At the MACE-MPA-0 (machine-learned potential) level, IrSi2 (space group Pnnm) (remark: without LO-TO splitting) shows an ω_max(Γ) of 378 1/cm. At the Tersoff (force field) level, Si5C3 (space group R3m) (+2% axial strain along [0001] at fixed cross-section) shows a lowest ω_opt(Γ) (< 0 if imaginary) of 129.3 1/cm. At the DFT (LDA) level, ordered Hf0.8Zr0.2 (space group I4/m) shows a volume of 21 Å³/atom. According to DFT-PBEsol, As4SiS8 (space group F-43m) (at 0.5 GPa) has a lowest ω_opt(Γ) (< 0 if imaginary) of 64.07 1/cm, a mean electronic dielectric constant ε∞ of 11.43, a directionally averaged long-wavelength refractive index of 3.381 and a birefringence (ne − no) of 0.000.